First-principles data

amorphous InGaZnO4 (cooled at 3 K/ps), O vacancy holding one H (charge 0; as H on metal; the missing O was bonded to 1 In, 1 Ga and 2 Zn; nearest metals Ga at 1.8 Å, Zn at 2.1 Å, In at 2.4 Å, Zn at 2.5 Å and Ga at 3.5 Å); HSE06 on r2SCAN geometries (remark: not checked against measurements; a learned potential made the glass; it may ionize in a larger cell; this form is never the stable one in HSE06); overall ESR hyperfine broadening from In, Ga and H nuclei (standard deviation σ) 68.1 mT; rms EPR linewidth ΔB_rms (whole pattern, In, Ga and H hyperfine structure, top-contributing nucleus left out) 22.0 mT; unpaired-spin participation ratio relative to the cell size (about 170 atoms) 0.038